crystal; space group; case; theory; remark; result
Al2GeSiO7; Cm, No. 8; -; GGA-PBEsol; -; average volume per atom 10.5 A^3/atom
Cu2NF; P-4m2, No. 115; neutral nitrogen monovacancy (VN), vs. pure elements, 32 atoms/cell; GGA-PBEsol; -; E_form -1.25 eV
BiSbSTe2; -; two-dimensional structure; HSE; -; CBM depth below vacuum 4.23 eV
Mg4ZnO5; Immm; (001) surface, 7.5 Å film; RPBE; -; CBM depth below vacuum 2.36 eV
RuCoAl2; P4/mmm; (110) surface, 8.2 Å film; GGA-PBE; doubtful: it includes the strain energy of another functional's geometry; γ_surf 2.19 J m⁻²
Si3Ge; Cc; (010) surface, 10.0 Å film, hydrogen-capped; GGA-PBEsol; -; CBM depth below vacuum 3.97 eV
intermetallic PtAu; P-6m2, No. 187; mercury-on-gold substitution (HgAu), 1 out of 18; optB86b-vdW; -; density of electronic states g(E) within roughly 0.4 eV on either side of the Fermi level 0.548 states/eV per atom
ZrGeTe4; Cmc21, No. 36; neutral germanium on the zirconium site (GeZr), calculated in a cell of 36 atoms; HSE; -; computed HOMO-LUMO gap 0.381 eV